Computed values

Within HSE06, Pb6SnPTe6 (P1) (far pair) (remark: doubtful: it includes the strain energy of another functional's geometry) is found to have a defect pairing energy (negative when pairing is favourable) of -0.019 eV. Ga5NbSe9 (P1, No. 1) (middle pair) was studied in MACE-MPA-0+D3(BJ) (machine-learned potential), where its defect pairing energy (negative when pairing is favourable) equals 0.470 eV. NiMg4B15 (Cm, No. 8) (middle pair) was studied in r²SCAN (remark: doubtful), where its defect pairing energy (negative when pairing is favourable) equals -0.217 eV. Pt2Sn4Ta2PSe15 (Cm, No. 8) (close pair) was studied in rVV10 (remark: doubtful: the reference from which the result counts may be unsound), where its defect pairing energy (negative when pairing is favourable) equals -0.217 eV. Ag15Pt19Zn2 (Cm, No. 8) (far pair) was studied in BEEF-vdW (remark: doubtful: it includes the strain energy of another functional's geometry), where its defect pairing energy (negative when pairing is favourable) equals -0.172 eV. Within SevenNet-l3i5 (machine-learned potential), Ti2Al4Mg2SO11 (P1, No. 1) (far pair) is found to have a defect pairing energy (negative when pairing is favourable) of -0.111 eV. Within PET-OMAD-S (machine-learned potential), In2Ag4B2PSe7 (P1, No. 1) (far pair) is found to have a defect pairing energy (negative when pairing is favourable) of 0.207 eV. SrHf14Si9 (P1) (far pair) was studied in HISS (remark: doubtful: it includes the strain energy of another functional's geometry), where its defect pairing energy (negative when pairing is favourable) equals 0.939 eV.